Computed values

With hybrid DFT (HSE06), we obtain for interstitial H near the interface of amorphous HfO2 on amorphous InGaZnO4 (3.7 Å into the amorphous HfO2 from interface 2, bonded to 1 O at charge +1, bonded to 2 Hf at charge -1) (remark: one site in one model; shallow levels aren't counted) a stable charge across the gap of amorphous InGaZnO4 of 1 e.
With DFT (r2SCAN), we obtain for substitutional C on an O site with added F near the amorphous Al2O3/amorphous InGaZnO4 interface (in the amorphous InGaZnO4, 1.2 Å away from interface 1) (remark: one site in one model; shallow levels aren't counted; a nearby site is lower; a lower state of another sort isn't counted; includes a wider rearrangement of the stack) a stable charge across the gap of amorphous InGaZnO4 of 3 e.
Calculations on C_O with an additional F near the a-SiO2/a-InGaZnO4 interface, model 2 (in the amorphous InGaZnO4, 6.6 Å away from interface 1) with HISS (remark: one site in one model; shallow levels aren't counted; includes a wider rearrangement of the stack) yield a stable charge across the gap of amorphous InGaZnO4 of 3 e.